First-principles data

monoclinic HfO2 [P21/c, No. 14], N_O–Mg_Hf complex / HSE06 hybrid DFT (remark: the host may rearrange around Mg_Hf–N_O(+5); Mg_Hf–N_O(+5) may not be converged) / metastable transition level above valence band (+5/+4) 0.83 eV / metastable transition level below conduction band (+5/+4) 4.86 eV
monoclinic HfZrO4 [Pc, No. 7], O_i–Si_Hf complex, an ordered alloy / PBE0 / metastable transition level above valence band (+2/+1) 1.67 eV / metastable transition level above valence band (+1/0) 1.60 eV
monoclinic ZrO2 [P21/c, No. 14], Y_Zr–N_O complex / HSE06 hybrid DFT (remark: N_O–Y_Zr(+6) has rearranged away from the named sites; the host may rearrange around N_O–Y_Zr(+6); N_O–Y_Zr(+6) may not be converged) / metastable transition level above valence band (+6/+5) 0.74 eV / metastable transition level below conduction band (+6/+5) 4.46 eV